{"compound": "monoclinic hafnium dioxide", "system": "sulfur-on-oxygen substitution, charge +3, spin 1/2, on the O site with 3 Hf at a mean 2.08 Å, about C1 symmetry, nucleus: S with 2 O at 1.70 to 1.98 Å and 3 Hf at 2.49 to 2.84 Å, part of the defect and with the most spin", "method": "DD-PBE0 on HSE06 geometries", "remark": "this charge is never the stable one; the sign means little, as η is near 1", "³³S nuclear quadrupole coupling constant [MHz]": -50.9}